Computed values

Calculations on cleavage fracture on (10-10) planes in HfSe2 (P-3m1, #164) (1T polytype) with r2SCAN+rVV10 (remark: this method missed its lab check; leaves out plastic flow and lattice trapping) yield a mode I critical stress intensity factor from the Griffith criterion, minimized over crack-front directions of 0.313 MPa m^0.5 and a highest mode-I Griffith critical stress intensity K_G among all crack-front directions of 0.427 MPa m^0.5.